Calculated properties

Calculations on CuC5O2N2H3Br in Pmc21 (double counting: fixed, kelvin: 600, wavelength: 633) with r2SCAN+DMFT at 600 K with no U on the anions and a fixed double counting, paramagnetic yield a first plasmon energy from dynamical mean-field theory, for the best-conducting or mean polarisation of 1.22 eV.